| Crystal | Space group | Functional | Result |
|---|---|---|---|
| Na2CrSiO4(CO3) | P21/m | r2SCAN+U shifted to the HSE06 gap | principal refractive index at 589 nm (45° from a) 1.77; n at 589 nm along the indicatrix axis 44° from the crystallographic c axis 1.96; refractive index along the b axis at 589 nm 2.12 |
| KAgPuSeS2 | P2_1/m | HSE06 | theoretical band gap Eg 0.37 eV |